Compound & Symmetry & Method & Remark & Result \\
\hline
Si$_{20}$C$_{19}$Br & P3m1 & LDA & doubtful & largest local magnetic moment (spin contribution) 0.000 Bohr magnetons \\
Fr$_2$Na$_3$Br$_5$ & C2/m & LAK & - & calculated largest eigenvalue gap in the neighborhood of the Fermi level 4.289 eV; calculated occupied-unoccupied gap 4.289 eV \\